DFT results

## BeZn2O3 [No. 9], (33-1) slab
r2SCAN+rVV10 results
surface formation energy: 1.46 J/m²

## TeF4 [P212121], (112) surface
r2SCAN+rVV10 results
surface formation energy: 0.30 J/m²

## PdNb3 [No. 223], (210) slab
r2SCAN results
surface formation energy: 2.49 J/m²

## cubic Heusler GaMnNi2, (111) slab
r2SCAN results
surface formation energy: 1.93 J/m²

## Pd3Zr7 [No. 186], (21-30) slab
r2SCAN results
surface formation energy: 1.67 J/m²

## sulvanite-type NbCu3Te4, (311) slab
r2SCAN+rVV10 results
remark: may be polar
surface formation energy: 0.71 J/m²

## brookite titanium(IV) oxide, (001) slab
r2SCAN results
surface formation energy: 1.05 J/m²
observed: TiO2 (brookite, Pbca): mean surface energy = 1 J/m² (calorimetry)

## Ti5TaN6 [C2/m], (131) surface
r2SCAN results
surface formation energy: 1.46 J/m²

## AgSr2Ge3 [No. 69], (111) slab
r2SCAN results
surface formation energy: 0.72 J/m²

## Fe3MnNb2 [No. 194], (10-13) slab
r2SCAN results
surface formation energy: 2.61 J/m²

## AgCaF4 [No. 140], (112) slab
r2SCAN results
surface formation energy: 0.56 J/m²

## La2Co2Te [P63/mmc], (10-13) surface
r2SCAN results
surface formation energy: 0.90 J/m²

## Ti3CuO [Cmcm], (001) surface
r2SCAN results
surface formation energy: 2.20 J/m²

## AsTeSe4 [No. 12], (11-1) slab
r2SCAN+rVV10 results
surface formation energy: 0.28 J/m²

## Rh3Y [No. 194], (10-13) slab
r2SCAN+rVV10 results
surface formation energy: 2.37 J/m²

## Al15Cu16SbSe16S16 [No. 5], (011) slab
r2SCAN results
remark: perhaps lowered by a distortion
surface formation energy: 0.48 J/m²